Simulation summary

[DFT (r2SCAN)] SiC [P63mc], interstitial F at the Si core of the basal 90° Shockley partial, 4H polytype, Burgers vector 1/3⟨1-100⟩, line along ⟨11-20⟩, glide plane (0001), core structure: glide set, with the double-period reconstruction, one defect per 12.3 Å of line (remark: this method missed its lab check in Si): defect–dislocation interaction energy, attraction counted as positive, Fermi energy 0.48 eV above the valence band edge = 4.16 eV, defect–dislocation interaction energy, attraction counted as positive, Fermi energy 2.4 eV above the valence band edge = 1.83 eV
[HSE06 on r2SCAN geometries] Si [Fd-3m], interstitial Au at the perfect 60° dislocation, Burgers vector 1/2⟨110⟩, line along ⟨110⟩, glide plane (111), core structure: glide set, with a 5/7 ring and its core atoms paired along the line, one defect per 15.4 Å of line (remark: the same calculation in r2SCAN missed its lab check): defect–dislocation interaction energy at defect charge q = +1, with attraction counted as positive = 1.88 eV, defect–dislocation interaction energy at defect charge q = -1, with attraction counted as positive = 2.59 eV